Simulation summary

r2SCAN ΔSCF on r2SCAN+rVV10 geometries gives a C atom (bonded to H, 2 C and Hf; one of 10 alike) of intact adsorbed HfCp2Me2 on dried a-SiO2 slab with a free OH coverage of 1.4 nm⁻² and strained Si exposed at the surface (coverage 0.69 per nm²) (remark: not checked against measurements; one small patch, and a learned potential made the glass; the surface is metastable, as it has a lower form; partly dissociated, with a bond stretched by over 18%; at best metastable, as a reacted form is lower) a core-level C 1s binding-energy shift (relative to C bonded to H, 2 C and Hf in gaseous HfCp2Me2) of 1.31 eV, an initial-state part of the C 1s shift (relative to C bonded to H, 2 C and Hf in gaseous HfCp2Me2) of 1.92 eV and a final-state (screening) part of the C 1s shift (relative to C bonded to H, 2 C and Hf in gaseous HfCp2Me2) of -0.61 eV.
r2SCAN ΔSCF on r2SCAN+rVV10 geometries gives a C atom (bonded to H and 2 C) of intact adsorbed acetylacetone (enol) on hydroxylated m-HfO2(001) slab with 7.6 bridge-bonded OH per nm² of surface (coverage 0.95 per nm²) (remark: not checked against measurements; at best metastable, as a reacted form is lower) a C 1s binding energy shift relative to C bonded to H and 2 C in gas-phase acetylacetone of -0.33 eV, an initial-state part of the C 1s shift (relative to C bonded to H and 2 C in gaseous Hacac) of 0.74 eV and a final-state (screening) part of the C 1s shift (relative to C bonded to H and 2 C in gaseous Hacac) of -1.07 eV.
PBEsol ΔSCF on r2SCAN+rVV10 geometries gives a C atom (bonded to 3 H, and to Ru of the surface) of intact adsorbed CH3 on Ru(0001)-(1×1)-H with H in all fcc hollows (coverage 0.99 per nm²) (remark: not checked against measurements; at best metastable, as a reacted form is lower) a shift in C 1s core ionisation energy (binding energy plus adsorbate-free surface work function) relative to carbon attached to 4 H in CH4 gas of -2.96 eV.
HSE06 ΔSCF on r2SCAN+rVV10 geometries predicts that a C atom (bonded to 3 H and C; one of 8 alike) of intact adsorbed Ti(OiPr)4 on surface-hydroxylated (0001) α-Al2O3 (areal density of bridging OH = 15.3 nm⁻²) (coverage 0.73 per nm²) (remark: not checked against measurements) has a core-level C 1s binding-energy shift (relative to C bonded to 3 H and C in gaseous Ti(OiPr)4) of -0.74 eV.
HSE06 ΔSCF on r2SCAN+rVV10 geometries gives a C atom (in C6H14O3V; bonded to 3 H and C; one of 4 alike) of the adsorbed product of the step N-H* + VO(OiPr)3 → N-VO(OiPr)2* + iPrOH on β-Si3N4(0001) with 6.0 NH2 and 6.0 NH per nm² (coverage 0.67 per nm²) (remark: not checked against measurements; the product may have lower forms) a core-level C 1s binding-energy shift (relative to C bonded to 3 H and C in gaseous VO(OiPr)3) of -1.08 eV.
HSE06 ΔSCF on r2SCAN+rVV10 geometries gives a C atom (bonded to H and 2 C; one of 2 alike) of intact adsorbed thiophene on clean (101)-oriented anatase-type TiO2 surface (coverage 0.86 per nm²) (remark: not checked against measurements) a core-level C 1s binding-energy shift (relative to C bonded to H and 2 C in gaseous thiophene) of -0.37 eV.
HSE06 ΔSCF on r2SCAN+rVV10 geometries gives a C atom (in C12H33HfN4; bonded to 3 H and N; one of 4 alike) of reacted Hf(NEtMe)4 (turned into C12H33HfN4 (with H from the slab, on O and Zr)) on hydroxylated monoclinic ZrO2(-111), with 4.5 bridging OH per nm² (coverage 0.75 per nm²) (remark: not checked against measurements; other products may be lower) a carbon 1s core-electron binding-energy shift relative to C bonded to 3 H and N in gaseous Hf(NEtMe)4, averaged over 4 such atoms of -0.57 eV.
PBEsol ΔSCF on r2SCAN geometries predicts that the fluorine-magnesium pair (F(C)–Mg(Si)) in 4H-SiC (4H polytype, charge +1, on the Si site with 4 C at 1.88 to 1.89 Å and the C site with 4 Si at 1.88 to 1.90 Å, atom: C with 3 Si at 1.81 to 1.83 Å and 1 Mg at 2.05 Å, 2.1 Å from the defect) (remark: such values missed their lab check) has a C 1s core-level shift relative to the same site in the perfect crystal of -0.85 eV and a C 1s core-level shift with respect to the site-averaged pristine bulk value of -0.87 eV.